First-principles data

V_O near the SiO₂/Si₀.₇₅Ge₀.₂₅(001) interface, Si₀.₇₅Ge₀.₂₅ strained to Si, 0.9 Å into the Si0.75Ge0.25 from interface 1, total charge 0, reaction: Si-Si + H2O → Si-OH + H-Si by r2SCAN+rVV10 (remark: one path at one site in one model; not checked against measurements) => forward reaction barrier 0.96 eV, activation energy for the reverse reaction, Ea,r 1.61 eV, reaction energy -0.64 eV
Ga DB backed by three N atoms near the interface of SiO₂ with the polar faces of GaN, 0.7 Å into the GaN from interface 1, the Ga face, (0001), of GaN against SiO2, total charge 0, reaction: Ga• + H2 → Ga-H + H by HISS (remark: one path at one site in one model; the released atom ends up bonded, not free; an end point may not be fully relaxed; not checked against measurements) => forward reaction barrier 0.91 eV, activation energy for the reverse reaction, Ea,r 0.47 eV, reaction energy 0.45 eV
N dangling bond (backed by two Si) near the interface of Si₃N₄ on the polar faces of Al₀.₂₅Ga₀.₇₅N, 2.4 Å into the amorphous Si3N4 from interface 2, the N face, (000-1), of Al0.25Ga0.75N against Si3N4, total charge 0, reaction: N• + H2 → N-H + H by LC-ωPBE (remark: one path at one site in one model; the released atom ends up bonded, not free; not checked against measurements) => forward reaction barrier 1.03 eV
a Si dangling bond (backed by three C) near the interface of SiO2 on the polar faces of 4H-SiC (model 3), 0.6 Å into the 4H-SiC from interface 1, the Si face, (0001), of 4H-SiC against SiO2, total charge 0, reaction: Si• + H2 → Si-H + H by r2SCAN+rVV10 (remark: one path at one site in one model; the released atom ends up bonded, not free; the reactants have a lower arrangement; the same calculation in HSE06 missed its lab check) => forward reaction barrier 0.38 eV, reaction energy -1.75 eV
Si(001)/Si₄O₅N₂ system, Si dangling bond (backed by three Si, a model of the Pb1 centre) near the interface, 1.0 Å into the Si from interface 2, total charge -1, reaction: Si-H → bare Si + H in a nearby bond by DFT (r2SCAN) (remark: one path at one site in one model; a carrier stays in the bands, so the reacting atoms have another charge; the same calculation in HSE06 missed its lab check) => forward reaction barrier 2.41 eV
near-interfacial oxygen vacancy in the SiO₂/Si(001) system, 1.3 Å into the amorphous SiO2 from interface 1, total charge +1, reaction: Si-H-Si → Si-Si + H on a nearby anion by DFT (r2SCAN) (remark: one path at one site in one model; not checked against measurements) => forward reaction barrier 2.28 eV
near-interfacial V_O in an amorphous HfO₂/Al₂O₃ bilayer, both layers amorphous, 1.9 Å into the amorphous Al2O3 from interface 1, total charge +2, reaction: H in the O vacancy + H on a nearby anion → the vacancy + H2 by HISS (remark: one path at one site in one model; not checked against measurements) => forward reaction barrier 0.59 eV, activation energy for the reverse reaction, Ea,r 0.18 eV, reaction energy 0.42 eV
V_O near the interface of m-HfO₂ (001) over amorphous SiO₂, 5.9 Å into the monoclinic HfO2 from interface 1, total charge 0, reaction: among the atoms of the O vacancy + H2, a step that breaks Hf-H, Hf-H and Hf-H and forms Hf-H and Hf-H by DFT (r2SCAN) (remark: one path at one site in one model; a more direct path may be much lower; not checked against measurements) => forward reaction barrier 0.25 eV, activation energy for the reverse reaction, Ea,r 0.15 eV
an O vacancy near the interface of amorphous Al2O3 on amorphous InGaZnO4, 0.7 Å into the amorphous InGaZnO4 from interface 2, total charge +1, reaction: H in the O vacancy → the vacancy + H on a nearby anion by DFT (r2SCAN) (remark: one path at one site in one model; may include a change elsewhere in the stack; not checked against measurements) => forward reaction barrier 1.86 eV, activation energy for the reverse reaction, Ea,r 0.81 eV, reaction energy 1.05 eV
Si3≡Si• dangling bond near the HfSiO₄/Si(001) interface, 0.5 Å into the Si from interface 2, the lower (001) face of Si against HfSiO4, total charge 0, reaction: Si-H → bare Si + H in a nearby bond by DFT (r2SCAN) (remark: one path at one site in one model; the same calculation in HSE06 missed its lab check) => forward reaction barrier 2.41 eV, activation energy for the reverse reaction, Ea,r 0.58 eV, reaction energy 1.83 eV
a regular Ge-Ge bond near the interface of nitrided GeO2 on Ge(001), 1.1 Å into the Ge from interface 2, total charge 0, reaction: among the atoms of Ge-Ge + HF, a step that breaks Ge-Ge and F-H and forms Ge-H, Ge-H and Ge-F by RPBE (remark: one path at one site in one model; a more direct path may be much lower; not checked against measurements) => forward reaction barrier 1.66 eV, activation energy for the reverse reaction, Ea,r 0.97 eV
dangling bond on an N atom bonded to two Si and one Ga, near Si₃N₄/polar-GaN interfaces, 1.1 Å into the amorphous Si3N4 from interface 1, the Ga face, (0001), of GaN against Si3N4, total charge 0, reaction: N-H → bare N + H on a nearby anion by HISS (remark: one path at one site in one model; not checked against measurements) => forward reaction barrier 2.55 eV, activation energy for the reverse reaction, Ea,r 2.30 eV, reaction energy 0.25 eV
near-interface Si dangling-bond defect (two Ge neighbors, one O neighbor) in HfO₂/SiO₂/strained Si₀.₇₅Ge₀.₂₅(001) (lattice-matched in plane to Si), 0.4 Å into the Si0.75Ge0.25 from interface 4, the lower (001) face of Si0.75Ge0.25 against SiO2, total charge 0, reaction: among the atoms of Si-H + HCl, a step that breaks Si-H, O-H and Hf-Cl and forms Si-Cl and H-H by hybrid DFT (HSE06) (remark: one path at one site in one model; a more direct path may be much lower; not checked against measurements) => forward reaction barrier 2.30 eV
an O vacancy near the interface of amorphous Al2O3 on amorphous InGaZn4O7, 2.1 Å into the amorphous Al2O3 from interface 2, total charge +2, reaction: H in the O vacancy + H on a nearby anion → the vacancy + H2 by HISS (remark: one path at one site in one model; not checked against measurements) => forward reaction barrier 1.37 eV
near-interfacial oxygen vacancy in the Al₂O₃/GaN(0001) system, 1.1 Å into the amorphous Al2O3 from interface 2, the N face, (000-1), of GaN against Al2O3, total charge +1, reaction: H in the O vacancy → the vacancy + H on a nearby anion by HISS (remark: one path at one site in one model; not checked against measurements) => forward reaction barrier 2.41 eV, activation energy for the reverse reaction, Ea,r 1.09 eV, reaction energy 1.32 eV
As dangling bond (backed by two Ga and one As) near the interface of Al2O3 on As-terminated GaAs(001), 1.2 Å into the GaAs from interface 1, the upper As-terminated (001) face of GaAs against Al2O3, total charge 0, reaction: As• + H2 → As-H + H by HISS (remark: one path at one site in one model; the dangling bond's spin starts on another atom; a route with other bond changes is lower; the released atom ends up bonded, not free; not checked against measurements) => forward reaction barrier 0.75 eV, activation energy for the reverse reaction, Ea,r 0.71 eV
regular Ga-O bond near the interface of amorphous SiO2 on β-Ga2O3(-201), 0.0 Å into the β-Ga2O3 from interface 1, total charge 0, reaction: Ga-O + H2 → Ga-H + H-O by hybrid DFT (HSE06) (remark: one path at one site in one model; the bonds that change differ from those named; not checked against measurements) => forward reaction barrier 0.04 eV, activation energy for the reverse reaction, Ea,r 1.05 eV, reaction energy -1.00 eV
intact Hf–O bond near the amorphous HfO₂/amorphous InGaZnO₄ interface, 1.5 Å into the amorphous HfO2 from interface 2, total charge 0, reaction: Hf-O + H2 → Hf-H + H-O by r2SCAN+rVV10 (remark: one path at one site in one model; more than one step, with one saddle converged; not checked against measurements) => forward reaction barrier 0.82 eV, activation energy for the reverse reaction, Ea,r 0.42 eV
O vacancy near the interface of Hf₀.₅Zr₀.₅O₂/SiO₂ on Si(001), 0.1 Å into the amorphous SiO2 from interface 2, the first interface of SiO2 with Hf0.5Zr0.5O2, total charge 0, reaction: the O vacancy + H2 → 2 H on its cations by r2SCAN+rVV10 (remark: one path at one site in one model; not checked against measurements) => forward reaction barrier 0.32 eV, activation energy for the reverse reaction, Ea,r 2.47 eV, reaction energy -2.14 eV
near-interfacial V_O in an amorphous HfO₂/In₃GaZn₂O₈ bilayer, both layers amorphous, 0.8 Å into the amorphous HfO2 from interface 1, total charge +2, reaction: H in the O vacancy + H on a nearby anion → the vacancy + H2 by HISS (remark: one path at one site in one model; may include a change elsewhere in the stack; the reactants have a lower arrangement; not checked against measurements) => forward reaction barrier 0.05 eV, reaction energy -0.85 eV
regular O atom near the a-SiO₂/a-InGaZnO₄ interface, 3.0 Å into the amorphous SiO2 from interface 2, total charge +1, reaction: O-H → H on another O, sought towards the channel's middle by HISS (remark: one path at one site in one model; not checked against measurements) => forward reaction barrier 0.19 eV, activation energy for the reverse reaction, Ea,r 0.39 eV, reaction energy -0.20 eV
trivalent Si center back-bonded to two Si atoms and one O atom near the Si(001)/Al₂O₃ interface, 0.6 Å into the Si from interface 1, the upper (001) face of Si against Al2O3, total charge 0, reaction: Si-H → bare Si + H in a nearby bond by hybrid DFT (HSE06) (remark: one path at one site in one model; this method missed its lab check) => forward reaction barrier 2.92 eV, activation energy for the reverse reaction, Ea,r 0.78 eV, reaction energy 2.14 eV
O vacancy near the interface of SiO2 on relaxed Si0.25Ge0.75(001), 0.1 Å into the Si0.25Ge0.75 from interface 1, total charge 0, reaction: Si-Si + H2O → Si-OH + H-Si by DFT (r2SCAN) (remark: one path at one site in one model; not checked against measurements) => forward reaction barrier 2.07 eV, activation energy for the reverse reaction, Ea,r 1.81 eV, reaction energy 0.26 eV
O vacancy near the amorphous-Al₂O₃/bixbyite-In₂O₃(001) interface, 2.4 Å into the bixbyite In2O3 from interface 1, total charge +1, reaction: H in the O vacancy → the vacancy + H on a nearby anion by DFT (r2SCAN) (remark: one path at one site in one model; not checked against measurements) => forward reaction barrier 1.68 eV
near-interfacial V_O in an amorphous Al₂O₃/InGa₃Zn₂O₈ bilayer, both layers amorphous, 2.0 Å into the amorphous Al2O3 from interface 1, total charge +2, reaction: H in the O vacancy + H on a nearby anion → the vacancy + H2 by DFT (r2SCAN) (remark: one path at one site in one model; not checked against measurements) => forward reaction barrier 1.62 eV, activation energy for the reverse reaction, Ea,r 0.56 eV, reaction energy 1.05 eV
N vacancy in the near-interface region of SiO₂ on polar-face Al₀.₂₅Ga₀.₇₅N, 1.3 Å into the Al0.25Ga0.75N from interface 1, the metal face, (0001), of Al0.25Ga0.75N against SiO2, total charge +1, reaction: the N vacancy + H2 → 2 H on its cations by HISS (remark: one path at one site in one model; not checked against measurements) => forward reaction barrier 1.23 eV, activation energy for the reverse reaction, Ea,r 1.87 eV, reaction energy -0.64 eV